DFT-HSE06 gives the Y(Hf)–Lu(Hf) complex in m-HfO2 (ground-state structure at each charge state q) (remark: not checked against measurements) an Ω_rel at q = 0 of 11.4 Å^3, a biaxial strain coefficient of the formation energy, (001) plane, tensile strain positive, charge state q = 0 of -263 meV/% and a slope of defect formation energy vs. axial tensile strain, uniaxial stress in the [100] direction, q = 0 of -120 meV/%.